DFT results

amorphous InGaZnO4 (cooled at 3 K/ps), O atom (bonded to 1 In, 1 Ga and 1 Zn; 3.89 Å from the defect) at an O vacancy holding one H (charge +1; as H on metal; the missing O was bonded to 2 Ga and 1 Zn; nearest metals Ga at 1.7 Å, Zn at 1.8 Å, Ga at 2.1 Å, Zn at 3.6 Å and In at 3.6 Å) / r2SCAN (remark: such values missed their lab check; a learned potential made the glass; includes a lasting rearrangement of the glass) / NQCC C_Q for ¹⁷O: 5.00 MHz / EFG tensor asymmetry: 0.24